Computed values

## densified non-crystalline SiO2, one triplet O2 molecule, at one cell's lowest site, centred 2.79 Å from the nearest atom of the undisturbed glass, closest contact O to O 2.75 Å
r²SCAN+rVV10 results
remark: not checked against measurements; the glass is a bond-switching model; the search can miss sites where the gas takes an electron or reacts
energy of solution from the gas phase (negative if energetically favourable): -0.25 eV
zero-point correction to the dissolution energy: 0.03 eV

## diamond cubic silicon, C–As complex (C_Si–As_Si), in its lowest form at each charge
DD-r²SCAN results
remark: the pair may not be bound
defect relaxation volume for q = 0: -15.7 Å^3
dE_f/dε for biaxial strain in the (001) plane, tension positive, q = 0: 123 meV/%
minimum ∂E_form/∂ε over orientations, uniaxial tension along [110] with lateral relaxation, charge state 0: 0 meV/%
dE_f/dε for uniaxial stress ∥ [110] (ε > 0 in tension, q = 0, max. over orientations): 115 meV/%

## clean Ru(0001), butanal adsorbed, 1.01 nm² cell, gas at 10 Pa
transition-state theory on rev-vdW-DF2//r²SCAN+rVV10 results
remark: this method missed its lab check on desorption
log10(θ) at adsorption-desorption equilibrium for the intact molecule, 250 °C, reactions ignored: -0.9

## substitutional As on the Se site in freestanding 2H-MoSe2 monolayer
rev-vdW-DF2 results
favored charge state with the Fermi energy at the gap centre: -1 e